Computed values

Within r2SCAN, LaMgSi2 (I41/amd) (r2SCAN structure) is found to have a ρ₀λ product along a (constant mean free path approximation) of 27.3 ×10⁻¹⁶ Ω m², a product of bulk resistivity and electron mean free path for current along c, with constant mean free path of 58.0 ×10⁻¹⁶ Ω m² and a ρ_0λ from the directionally averaged conductivity in the constant-mean-free-path approximation of 33.1 ×10⁻¹⁶ Ω m².
the reactant complex of the gas-phase reaction Al(CH3CH(CH3)O)(CH3)2 + Si(OH)3(Si(OH)3) → Al(Si(OH)3)(CH3)2 + Si(OH)3(OCH(CH3)2) (singlet; second reactant: a molecular model of an oxygen vacancy, which is an Si-Si bond; surface modeled: silica) was studied in ωB97X-D3(BJ), where its ΔS with respect to the free reactants at 298 K and 1 bar equals -214.7 J/(mol K), its aluminum–oxygen interatomic distance for the additional bond joining the reactants equals 1.93 Å, its Mayer bond order for the additional inter-reactant Al-O bond equals 0.52 and its Hirshfeld fragment charge (first reactant) equals -0.14 e.
Within rev-vdW-DF2, the reaction Ta((CH3)3CN)(CH3NCH2)(N(CH3)2)2* → Ta((CH3)3CN)(N(CH3)2)2* + CH3NCH2* on Al-terminated Al3Ta(110) (remark: this method puts whole depositions too far uphill) is found to have a ΔE_r (each adsorbed species calculated separately) of 0.25 eV.
Within HSE06 on r²SCAN geometries, an In atom (neighbours O at 2.00, 2.08, 2.23, 2.24 and 2.25 Å; nearest metal Zn at 3.13 Å; 2.74 Å from the defect) at interstitial H (charge 0; as H on metal; nearest metals Zn at 1.7 Å, Zn at 1.9 Å, In at 2.7 Å, Ga at 3.1 Å and In at 3.3 Å) in amorphous phase of In-Ga-Zn-O with 3:1:2 cation stoichiometry (remark: a learned potential made the glass; the structure isn't a minimum in HSE06; this form is never the stable one in HSE06) is found to have a l = 0 component of the spin population in the atom's PAW augmentation sphere of -0.002 electrons, a p contribution to the atom's net spin in its projector augmented-wave (PAW) sphere of -0.002 electrons and a local d spin magnetization in the PAW sphere of 0.000 electrons.
Within r2SCAN, an In atom (bonded to 4 O; to 5 O without the defect; 2.70 Å from the defect) at an O vacancy (charge +2; the missing O was bonded to 2 In, 1 Ga and 1 Zn; nearest metals In at 2.1 Å, Zn at 2.4 Å, Ga at 2.4 Å, In at 2.7 Å and In at 3.5 Å) in amorphous phase of In-Ga-Zn-O with 2:1:1 cation stoichiometry (remark: such values missed their lab check, which had only other elements; a learned potential made the glass; the structure isn't a minimum in HSE06) is found to have a ¹¹⁵In NQCC (C_Q) of 288 MHz and an asymmetry parameter η of the electric field gradient tensor of 0.58.
Pt on Hf's site in HfZrO4 (Pc) (net spin 1 μB at charge -5 and 0 μB at charge -6) was studied in r2SCAN (remark: it has rearranged away from the named sites; one charge is never the lowest (negative U); an unsure charge correction; the host also self-traps holes; such energies were too low in their lab check), where its photon energy of vertical emission on hole capture at charge -6, if radiative equals 2.40 eV and its E_opt (vertical), hole photoionization to the valence band from charge -5 equals 4.42 eV.
Within r²SCAN+rVV10, (cyclopentadienyl)tris(dimethylamido)hafnium adsorbed on a full inhibitor layer of butyltrihydroxysilane (bound by Si(nBu)(OH)3 + NH2* → SiC4H11O3* + NH3; 3.4 per nm²), less one molecule per cell, on a-Si3N4 with an areal density of 4.3 per nm² for NH2 and 4.3 per nm² for NH (1.16 nm² periodic slab model) (remark: not checked against measurements; one patch of a glass that a learned potential made; the reference layer relaxed to a lower form; the slab has a lower form) is found to have a molecular adsorption energy, E(surface + molecule) − E(surface) − E(molecule) of -1.13 eV.
(0001)-oriented α-Al2O3 with 7.3 HF/nm² adsorbed on a previously adsorbate-free surface (in-plane supercell area: 1.37 nm2) was studied in r²SCAN+rVV10 (remark: a rebuilt layer, which a real surface needn't reach), where its ΔE_vac vs. the unmodified surface (referenced to the potential deep in the slab) equals 1.48 eV.
gaseous SiHFI2⁻ (doublet, anion of: fluorodiiodosilane) was studied in ωB97X-D3(BJ), where its ∠I–Si–I equals 157 °.
Within scalar-relativistic MP2, an isolated Mn⁰–I⁰ atom pair (lowest state found, referenced to the free atoms) (remark: not checked against measurements; less sure, as one determinant describes the pair poorly) is found to have an interaction energy at a separation of 1.8 Å of 5.596 eV and an interaction energy at a separation of 2 Å of 0.774 eV.
Within r²SCAN+rVV10//rev-vdW-DF2, solid Ga(PMe3)ClH2 (crystalline molecular solid of P21 symmetry, 2 formula units per primitive unit cell) (remark: the same calculation in rev-vdW-DF2 missed its lab check on differences between like compounds) is found to have a static sublimation energy without vibrational contributions of 94.6 kJ mol⁻¹ and an enthalpy of sublimation at 298 K of 89.6 kJ mol⁻¹.
Within detailed balance with unit sticking on optB88-vdW//rev-vdW-DF2, SiCl4/W(110) (remark: the same calculation in rev-vdW-DF2 missed its lab check on binding energies) is found to have a log₁₀ of the desorption rate coefficient in s⁻¹ at 200 °C of 9.8, a log₁₀ of the desorption rate coefficient in s⁻¹ at 300 °C of 10.8 and a log₁₀ of the desorption rate coefficient in s⁻¹ at 400 °C of 11.4.
dissociative electron attachment to gas-phase IrO(OH)2 producing IrO(OH)⁻ and OH was studied in ωB97M-V//ωB97X-D3(BJ) (remark: not checked against measurements), where its thermodynamic threshold energy at 0 K equals 0.99 eV.
the elementary step C2H4* + * → CH2CH* + H* on RuAl(100) with Al termination was studied in harmonic transition-state theory on RPBE//rev-vdW-DF2, where its decadic logarithm of the forward rate coefficient in s⁻¹ at 200 °C equals 0.0, its decadic logarithm of the forward rate coefficient in s⁻¹ at 300 °C equals 2.2, its decadic logarithm of the forward rate coefficient in s⁻¹ at 400 °C equals 3.8, its log10 of the reverse rate constant in s⁻¹ at 300 °C, per site at unit coverages equals 4.4 and its common logarithm of the reaction probability per molecule striking the surface from the gas at 300 °C equals -10.2.
the first transition state in the aqueous cleavage of the Si-N bond of SiF3-NHSiH3 (a cluster model of silicon nitride) by HF with acetic acid (3 further explicit waters, etchant at 1 mol/L, its parts already together, associative path; at this point: Si-F forms and H transfer) was studied in ωB97M-V/SMD//B3LYP-D4, where its Si-N WBO (bond to leaving group) equals 0.85, its intrinsic atomic orbital partial charge on the central silicon atom equals 2.05 e, its q_IAO(leaving N) equals -1.20 e and its Si-F Wiberg bond order (forming bond) equals 0.09.
the fourth transition state in the aqueous cleavage of the Si-O bond of SiH2(OH)-OSiH3 (a cluster model of hydrogen silsesquioxane) by HF with H3O⁺ (3 further explicit waters, etchant at 1 mol/L, its parts already together, associative path; at this point: Si-O breaks) was studied in B3LYP-D4/C-PCM, where its length of the Si–O bond to the leaving group equals 2.572 Å and its modulus of the imaginary frequency ω_i equals 71 cm-1.
Within r²SCAN+rVV10, the reaction CH3* + H* → CH4(g) (recombinative desorption) at the two atoms of one dimer (Ge-CH3 and Ge-H) on otherwise clean Si(001)-2×1 (2.36 nm² cell) (remark: other bonds change too; the surface rearranged as it relaxed) is found to have a zero-point energy correction to the activation energy of -0.09 eV and a zero-point energy correction to the reaction energy to the separated products of 0.01 eV.
A Zn atom (neighbours O at 1.89, 1.90 and 1.95 Å; H at 1.74 Å; nearest metal Zn at 2.70 Å; 1.74 Å from the defect) at interstitial H (charge 0; as H on metal; nearest metals Zn at 1.7 Å, Zn at 1.9 Å, In at 2.1 Å, In at 2.7 Å and Zn at 3.1 Å) in In-Zn-O in the amorphous phase (In:Zn at. ratio 1:3) was studied in HSE06 on r²SCAN geometries (remark: a learned potential made the glass; the structure isn't a minimum in HSE06; the isotropic part lacks core polarization; this form is never the stable one in HSE06), where its A_iso(⁶⁷Zn) equals -36.4 MHz, its principal ⁶⁷Zn hyperfine coupling constant of smallest magnitude equals -19.7 MHz, its intermediate-magnitude principal value of the ⁶⁷Zn hyperfine tensor equals -41.1 MHz and its ⁶⁷Zn hyperfine coupling A_zz (largest-magnitude principal value) equals -48.4 MHz.
the reaction Ta((CH3)3CN)(N(CH3)2)3* → Ta(CH3C(CH2)(CH3)N)(N(CH3)2)3* + H* on Si-terminated TaSi2(10-12) was studied in harmonic transition-state theory on optB88-vdW//rev-vdW-DF2 (remark: the same calculation in rev-vdW-DF2 missed its lab check on barriers), where its decadic logarithm of the forward rate coefficient in s⁻¹ at 200 °C equals -3.5, its decadic logarithm of the forward rate coefficient in s⁻¹ at 300 °C equals -0.9, its decadic logarithm of the forward rate coefficient in s⁻¹ at 400 °C equals 1.0, its log10 of the reverse rate constant in s⁻¹ at 300 °C, per site at unit coverages equals -3.0 and its common logarithm of the reaction probability per molecule striking the surface from the gas at 300 °C equals -3.0.
a freestanding (110)-oriented nonpolar Pbcn HfO2 thin film with a thickness of 4 cation layers (orientation given in the axes of a 4.9 × 5.7 × 5.2 Å cell, both faces clean) was studied in one-shot HSE06 on r²SCAN+rVV10 orbitals and geometries (remark: not checked against measurements; the k-mesh can miss a band edge), where its two-surface average ionization energy (IE) equals 7.54 eV, its electron affinity averaged over both surfaces equals 1.53 eV and its theoretical band gap E_g (counting any surface states) equals 6.02 eV.
monoclinic HfO2, space group P21/c, with Si on 3.12% and Sn on 3.12% of cation sites (cell and ions relaxed to zero stress, single Hf30SiSnO64 SQS cell) was studied in r²SCAN+rVV10, where its average AIM (Bader) charge of Si equals 3.28 e, its average AIM (Bader) charge of Hf equals 2.72 e, its average AIM (Bader) charge of Sn equals 2.61 e and its average AIM (Bader) charge of O equals -1.37 e.
SrPdGa3 (Cmcm, #63) (r2SCAN-relaxed structure, c < a < b) was studied in HSE06, where its Sharvin conductance per unit area through the (111) plane equals 0.353 ×10¹⁵ S/m².
the gas-phase reaction Al(Me-amd)(C2H5)2 → Al(Me-amd)(C2H5) + C2H5 (Me-amd: N,N'-dimethylacetamidinate) was studied in r²SCAN-D4//PBE0-D3(BJ) (remark: not checked against measurements), where its reaction enthalpy at 298 K equals 301.2 kJ mol⁻¹.
An O atom (neighbours In at 2.06 Å (which has 5 O), In at 2.14 Å (5 O), In at 2.19 Å (6 O); 3.16 Å from the defect) at an O vacancy (charge 0; the missing O was bonded to 3 In and 1 Zn; nearest metals In at 2.0 Å, In at 2.4 Å, Zn at 2.6 Å, In at 2.8 Å and Zn at 3.4 Å) in In-Zn-O in the amorphous phase (In:Zn at. ratio 1:1) was studied in r2SCAN (remark: not checked against measurements; a learned potential made the glass; with the core hole its sign may differ), where its initial-state O 1s binding energy relative to the average for oxygen in the defect-free film equals -0.36 eV and its initial-state ΔBE(O 1s) vs. the same atom without the defect equals -0.76 eV.